Calculated properties

SrHfO3 (perovskite, 8 f.u.) with 1 In-for-Hf and 1 Ta-for-Hf substitutions, most stable configuration found, fully relaxed, P-1 symmetry, pseudocubic a ≤ b ≤ c by PBEsol on r2SCAN+rVV10 geometries (remark: not checked against measurements) → mean Born effective charge Z*aa of Sr 2.48 e, mean Born charge of strontium in the b direction 2.54 e, average Born effective charge of Sr along the c axis 2.54 e, mean Born effective charge Z*aa of Hf 5.72 e, mean Born charge of hafnium in the b direction 5.71 e, average Born effective charge of Hf along the c axis 5.70 e